Computed values

## ZrCuGa (P6̄m2, no. 187)
SCAN results
formation enthalpy: -0.58 eV per atom

## HfPdNi2Ge2 (P4mm)
DFT-r2SCAN results
formation enthalpy: -0.45 eV per atom

## CaNbNO₂ (P4mm, no. 99)
DFT-HSE06 results
formation enthalpy: -2.38 eV per atom

## ordered Hf₀.₅Zr₀.₅AsS (Imm2, no. 44)
DFT-HSE06 results
formation enthalpy: -1.37 eV per atom

## CsZnGaF₆ (P312, no. 149)
DFT-HSE06 results
remark: doubtful: it includes the strain energy of another functional's geometry
formation enthalpy: -2.78 eV per atom

## Mn₃Fe₂RuNi₃Ga₃ (Imm2, no. 44)
DFT-r2SCAN results
formation enthalpy: -0.22 eV per atom

## WRuIr₂ (Amm2, no. 38)
DFT-PBEsol results
formation enthalpy: -0.34 eV per atom

## PbSnSeTe (P2/m, no. 10)
PET-OMat-S (machine-learned potential) results
formation enthalpy: -0.42 eV per atom

## Cu₂TlBSe₄ (I4̄, no. 82)
r2SCAN+SOC results
formation enthalpy: -0.21 eV per atom

## V₄Cr₃Fe (C2, no. 5)
DFT-PBEsol results
formation enthalpy: -0.13 eV per atom

## SrSiP (P4/nmm, no. 129)
OFR2 results
remark: doubtful: it includes the strain energy of another functional's geometry
formation enthalpy: -0.61 eV per atom

## Ca₂VO₄ (Fd3̄m, no. 227)
DFT-r2SCAN results
formation enthalpy: -2.92 eV per atom

## SnGeSi2O8 (C2/m)
DFT-PBEsol results
formation enthalpy: -2.18 eV per atom

## Cd5ZnSe2S2Te2 (Cm)
DFT-r2SCAN results
formation enthalpy: -0.71 eV per atom

## ordered Ga₀.₇₅Al₀.₂₅P₀.₇₅Sb₀.₂₅ (Amm2, no. 38)
r2SCAN+D3(BJ) results
formation enthalpy: -0.40 eV per atom

## SrMg₅P₄ (P3̄m1, no. 164)
DFT-r2SCAN results
formation enthalpy: -0.96 eV per atom

## Nb₂Zn (I4/mcm, no. 140)
BEEF-vdW results
formation enthalpy: 0.06 eV per atom

## CaO (F-43m)
RPA@r2SCAN results
formation enthalpy: -2.95 eV per atom
observed: CaO (lime, Fm-3m): formation enthalpy = -3.2911 eV/atom (298 K, calorimetry)

## ordered NbAs₀.₁₂₅P₀.₈₇₅ (Cmm2, no. 35)
MACE-MPA-0 (machine-learned potential) results
formation enthalpy: -0.93 eV per atom

## HfMoN2 (Pnnm)
DFT-HSE06 results
remark: doubtful: it includes the strain energy of another functional's geometry
formation enthalpy: -0.90 eV per atom

## vacancy-ordered double perovskite cesium hexachloroplumbate(IV)
MS2 results
remark: doubtful: it includes the strain energy of another functional's geometry
formation enthalpy: -1.50 eV per atom

## BaTl₂Te₄ (Cccm, no. 66)
DFT-HSE06 results
formation enthalpy: -0.71 eV per atom

## ZrSn₂Se₆ (C2/m, no. 12)
rev-vdW-DF2 results
formation enthalpy: -0.62 eV per atom

## TiNi₂Al₃ (P3̄m1, no. 164)
SevenNet-l3i5 (machine-learned potential) results
formation enthalpy: -0.55 eV per atom

## AuBiOTe (Cmme, no. 67)
DFT (LDA) results
remark: doubtful: it includes the strain energy of another functional's geometry
formation enthalpy: -0.64 eV per atom

## RuPdP (F4̄3m, no. 216)
DFT-PBEsol results
formation enthalpy: -0.52 eV per atom

## AsSe2S3F (P1)
HSE06+D3(BJ) results
remark: doubtful: it relaxed to a cell whose proportions differ from the given one's by over 8%
formation enthalpy: -0.39 eV per atom

## Hf₂TiSSe₅ (Cm, no. 8)
HSE06+D3(BJ) results
formation enthalpy: -1.49 eV per atom

## α-GeTe (R3m)
r2SCAN+rVV10 results
formation enthalpy: -0.04 eV per atom
observed: formation enthalpy = -33.5 kJ/mol

## ordered Hf₂Ge₀.₅Si₀.₅ (I422, no. 97)
DFT-r2SCAN results
formation enthalpy: -0.75 eV per atom

## Zr₃TaN₄ (Pmm2, no. 25)
vdW-DF-C09 results
formation enthalpy: -2.04 eV per atom

## Zn3SeTeS (Cc)
DFT (LDA) results
remark: doubtful: it includes the strain energy of another functional's geometry
formation enthalpy: -0.63 eV per atom